In experiments on unstrained SiC (19H, P3m1), a = 3.08, c = 47.85 Å. In experiments on unstrained SiC (phase not stated), the density is 3.2 g/cm³ (fiber).
Task: estimate the r2SCAN result for 19H-silicon carbide in P3m1, #156 (+0.75% (11-20) biaxial strain).
Answer: lattice constant a 3.093 Å, lattice constant c 48.20 Å, density 3.184 g/cm³, mean distance to the nearest neighbour 1.889 Å, shortest distance from C to its first shell of neighbours 1.888 Å and longest distance from C to its first shell of neighbours 1.906 Å